Calculated properties

Formula  Theory  Remark  Thermodynamic threshold (T = 0 K) [eV]
gas-phase ion-pair dissociation e⁻ + CHFCl2 → CHFCl⁺ + Cl⁻ + e⁻  B2GP-PLYP-D3(BJ)//ωB97X-D3(BJ)  not checked against measurements  8.22